First-principles data

trigonal YCoGa in P31m, In atom occupying a Ga lattice site, 1 in 9 by BEEF-vdW (remark: doubtful: the cells may differ in a second way, such as a distortion that only some of them made, so their differences needn't come from the stated change) -> density of states N(E) averaged over approximately E_F ± 0.4 eV 0.829 states/eV per atom
tetragonal Y2Ru3CoSi4 in P-4m2, Ir atom occupying a Co lattice site, 1 in 4 by AM05 -> density of states N(E) averaged over approximately E_F ± 0.4 eV 0.489 states/eV per atom